Calculated properties

1. CoNiCu (space group P3m1), -3% uniaxial strain along [1-100]: DFT (PBE) average DOS within approximately ±0.2 eV of the Fermi level 1.116 states/eV per atom, average Fermi velocity 2.911 10⁵ m/s, spin polarization near the Fermi level -69.11 %, largest local magnetic moment (spin contribution) 1.647 μ_B, strain energy per atom 6.808 meV/atom, applied uniaxial stress (σ > 0 for tension) -6.652 GPa
2. MnTe (space group P63/mmc), +6.75% shear strain between [11-20] and [0001]: PET-OMat-S (machine-learned potential) (remark: doubtful: it relaxed to a cell whose proportions differ from the given one's by over 8%) strain energy per atom 7.449 meV/atom, τ$_{shear}$ 1.512 GPa
3. tungsten ditelluride, isolated sheet: HSE06@PBE electron affinity 3.25 eV
4. Ag$_6$CTe (space group P$\bar{6}$m2): DFT-LDA ΔE$_f$ 0.80 eV atom⁻¹
5. MnRhSb$_6$ (space group C2/m): PET-OMat-S (machine-learned potential) ΔE$_f$ -0.19 eV atom⁻¹
6. TlGeI$_3$ (space group R3m), uniaxial strain ∥ [0001]: -0.8%: CHGNet 0.3.0 (machine-learned potential) atomic volume 56.6 Å3/atom
7. BiTaP$_2$Cl$_2$ (space group P$\bar{6}$m2): rev-vdW-DF2 atomic volume 21.0 Å3/atom
8. LaBiGa2O6 (space group P4/mmm): PET-OMat-S (machine-learned potential) atomic volume 11.9 Å3/atom
9. ordered In$_{0.25}$Ga$_{0.25}$Al$_{0.5}$N (space group P$\bar{4}$2m): PET-OMAD-S+D3(BJ) (machine-learned potential) atomic volume 11.6 Å3/atom
10. MoNbCo$_6$ (space group P4/mmm): SevenNet-l3i5 (machine-learned potential) Hill shear modulus 84.24 GPa, Young's modulus (Voigt–Reuss–Hill average) 226.1 GPa, elastic stiffness c11 317.4 GPa, elastic stiffness c12 204.1 GPa, elastic stiffness c13 196.4 GPa, elastic stiffness c33 315.9 GPa
11. TiZrCrN3 (space group I4mm): DFT (PBE) atomic volume 10.4 Å3/atom
12. ordered Cd$_{0.5}$Zn$_{0.5}$SnO$_2$ (space group P4mm): DFT-LDA computed band gap 0.19 eV